| Compound | System | Method | Remark | Thermochemical reaction threshold ΔE(0 K) [eV] |
|---|---|---|---|---|
| the gas-phase dissociative ionization e⁻ + NbCl4(NEtMe) → NbCl4⁺ + NEtMe + 2 e⁻ | - | B2GP-PLYP-D3(BJ)//ωB97X-D3(BJ) | not checked against measurements | 10.39 |
| gas-phase dissociative electron attachment e⁻ + Hf(GeH3)(NMe2)3 → Hf(NMe2)3⁻ + GeH3 | - | B2GP-PLYP-D3(BJ)//ωB97X-D3(BJ) | not checked against measurements | 3.10 |
| the gas-phase dissociative electron attachment e⁻ + La(allyl)3 → La(allyl)2 + allyl⁻ | - | ωB97M-V//ωB97X-D3(BJ) | not checked against measurements | 2.62 |
| gas-phase ion-pair formation e⁻ + NiCpF → NiF⁻ + Cp⁺ + e⁻ | - | CCSD(T)//ωB97X-D3(BJ) | not checked against measurements; a ground state's spin is unsure; an electronic state is unsure | 11.02 |
| the gas-phase dissociative ionization e⁻ + Ti(NMe2)3(OSiH3) → Ti(NMe2)3⁺ + SiH3O + 2 e⁻ | - | PBE0-D3(BJ)//ωB97X-D3(BJ) | not checked against measurements | 10.82 |
| gas-phase dissociative ionization e⁻ + W(O)Et4 → WEt4⁺ (rearranged) + O + 2 e⁻ | - | B2GP-PLYP-D3(BJ)//ωB97X-D3(BJ) | not checked against measurements | 12.75 |
| the gas-phase ion-pair formation e⁻ + Mg(OH)(acac) → Mg(OH)⁺ + acac⁻ + e⁻ | acac: acetylacetonato | PBE0-D3(BJ)//ωB97X-D3(BJ) | not checked against measurements | 9.86 |
| gas-phase dissociative ionization e⁻ + GaMe(OSiMe3) → Ga(OSiMe3)⁺ + CH3 + 2 e⁻ | - | CCSD(T)//ωB97X-D3(BJ) | not checked against measurements | 9.69 |
| gas-phase dissociative ionization e⁻ + SnCl3(NMe2) → SnCl3 + NMe2⁺ (rearranged) + 2 e⁻ | - | B2GP-PLYP-D3(BJ)//ωB97X-D3(BJ) | not checked against measurements | 8.27 |
| gas-phase dissociative electron attachment e⁻ + Zr(vinyl)4 → Zr(vinyl)3⁻ (rearranged) + C2H3 | - | CCSD(T)//ωB97X-D3(BJ) | not checked against measurements; a ground state's spin is unsure | 2.71 |
| the gas-phase dissociative electron attachment e⁻ + YCl3(SMe2) → YCl2(SMe2)⁻ (as loosely held pieces) + Cl | - | CCSD(T)//ωB97X-D3(BJ) | not checked against measurements; a ground state's spin is unsure | 4.71 |
| gas-phase dissociative electron attachment e⁻ + Nb(O)H(OiPr)2 → Nb(O)H(OiPr) + OiPr⁻ | - | B2GP-PLYP-D3(BJ)//ωB97X-D3(BJ) | not checked against measurements | 3.35 |
| gas-phase dissociative ionization e⁻ + Y(OEt)3 → Y(OEt)2⁺ + OEt + 2 e⁻ | - | ωB97M-V//ωB97X-D3(BJ) | not checked against measurements; a structure keeps a stray imaginary mode | 10.06 |
| gas-phase dissociative ionization e⁻ + Pd(NH2)(acac) → Pd(acac) + NH2⁺ + 2 e⁻ | acac: acetylacetonato | PBE0-D3(BJ)//ωB97X-D3(BJ) | not checked against measurements | 13.24 |
| the gas-phase ion-pair formation e⁻ + Fe(CO)3(PF3) → Fe(CO)3⁺ + PF3⁻ + e⁻ | - | B2GP-PLYP-D3(BJ)//ωB97X-D3(BJ) | not checked against measurements; a ground state's spin is unsure; spin-contaminated | 9.50 |
| the gas-phase dissociative electron attachment e⁻ + MgCp2(NH3) → MgCp2⁻ + NH3 | - | ωB97M-V//ωB97X-D3(BJ) | not checked against measurements | 0.79 |
| gas-phase ion-pair formation e⁻ + MoO2H(iPr-amd) → Mo(O)H(iPr-amd)⁺ + O⁻ + e⁻ | iPr-amd: N,N'-diisopropylacetamidinato | r²SCAN-D4//ωB97X-D3(BJ) | not checked against measurements | 11.41 |
| the gas-phase dissociative ionization e⁻ + SeMe(NHtBu) → Se(NHtBu)⁺ + CH3 + 2 e⁻ | - | PBE0-D3(BJ)//ωB97X-D3(BJ) | not checked against measurements | 10.00 |
| gas-phase dissociative electron attachment e⁻ + Ni(OH)(dmamp) → Ni(dmamp) + OH⁻ | dmamp: 1-dimethylamino-2-methyl-2-propoxo | ωB97M-V//ωB97X-D3(BJ) | not checked against measurements | 2.44 |
| gas-phase ion-pair formation e⁻ + Si(NMe2)(OMe)3 → Si(OMe)3⁻ + NMe2⁺ (rearranged) + e⁻ | - | PBE0-D3(BJ)//ωB97X-D3(BJ) | not checked against measurements | 8.74 |
| gas-phase dissociative electron attachment e⁻ + Mg(tBu)2 → Mg(tBu) + tBu⁻ | - | ωB97M-V//ωB97X-D3(BJ) | not checked against measurements | 2.10 |
| the gas-phase dissociative electron attachment e⁻ + MnCp(CO)(CNMe) → MnCp(CO)⁻ + CNMe | CNMe: methyl isocyanide | B2GP-PLYP-D3(BJ)//ωB97X-D3(BJ) | not checked against measurements; a ground state's spin is unsure; spin-contaminated | 0.80 |
| the gas-phase ion-pair formation e⁻ + Co(C2Me2)(CO)2(NO) → Co(C2Me2)(CO)2⁺ + NO⁻ + e⁻ | C2Me2: 2-butyne | PBE0-D3(BJ)//ωB97X-D3(BJ) | not checked against measurements | 7.62 |
| gas-phase dissociative ionization e⁻ + Al(NMe2)3 → Al(NMe2)2 + NMe2⁺ (rearranged) + 2 e⁻ | - | ωB97M-V//ωB97X-D3(BJ) | not checked against measurements | 9.83 |